o-hafnium(IV) oxide (#29), Fe_i diffusion, path: the lowest for long-range travel along one line, charge 0 | PBEsol (remark: the supercell may bias an open shell's anisotropy; not checked against measurements) | ΔP_min, lowest principal value of the transition-state elastic dipole tensor less the orientational average of the ground-state one (P > 0 for expansion) -3.5 eV | middle eigenvalue of ΔP = P_saddle − ⟨P_ground state⟩, with ⟨ ⟩ the average over orientations (positive for lattice expansion) -0.7 eV | ΔP_max, largest principal elastic dipole of the transition state after subtracting the orientation-averaged ground-state dipole (positive for dilatation of the crystal) 14.0 eV
4H-SiC (P63mc), Ge migration by the vacancy mechanism, path: the lowest for long-range travel, on Si's site, paired with a vacancy of Si, charge 0 | HSE06 (remark: a rival form or path lies close; the pair may not be bound; the supercell may bias an open shell's anisotropy; not checked against measurements) | ΔP_min, lowest principal value of the transition-state elastic dipole tensor less the orientational average of the ground-state one (P > 0 for expansion) 5.1 eV | middle eigenvalue of ΔP = P_saddle − ⟨P_ground state⟩, with ⟨ ⟩ the average over orientations (positive for lattice expansion) 9.3 eV | ΔP_max, largest principal elastic dipole of the transition state after subtracting the orientation-averaged ground-state dipole (positive for dilatation of the crystal) 32.4 eV
zinc-blende aluminium arsenide (#216), Li_i diffusion, path: the lowest for long-range travel, charge +1 | r2SCAN (remark: not checked against measurements) | ΔP_min, lowest principal value of the transition-state elastic dipole tensor less the orientational average of the ground-state one (P > 0 for expansion) -0.7 eV | middle eigenvalue of ΔP = P_saddle − ⟨P_ground state⟩, with ⟨ ⟩ the average over orientations (positive for lattice expansion) 2.0 eV | ΔP_max, largest principal elastic dipole of the transition state after subtracting the orientation-averaged ground-state dipole (positive for dilatation of the crystal) 2.0 eV
face-centered cubic cobalt metal, vacancy-mediated Co self-diffusion, path: a nearest-neighbour hop | RPBE (remark: this method missed its lab check) | ΔP_min, lowest principal value of the transition-state elastic dipole tensor less the orientational average of the ground-state one (P > 0 for expansion) -1.4 eV | middle eigenvalue of ΔP = P_saddle − ⟨P_ground state⟩, with ⟨ ⟩ the average over orientations (positive for lattice expansion) 0.4 eV | ΔP_max, largest principal elastic dipole of the transition state after subtracting the orientation-averaged ground-state dipole (positive for dilatation of the crystal) 6.6 eV